DFT results

PBEsol on r2SCAN geometries gives Ga impurity in trinickel silicide (Pm-3m, No. 221) (rich limits set by the pure elements or spontaneous vacancies, ignoring other compounds) (remark: the same calculation in r2SCAN missed its lab check; this route is in doubt) an activation energy for Ni-vacancy-mediated diffusion at equilibrium under Ni-rich conditions, referenced to the most stable site of 4.07 eV and an activation energy for Ni-vacancy-mediated diffusion at equilibrium under Si-rich conditions, referenced to the most stable site of 1.87 eV.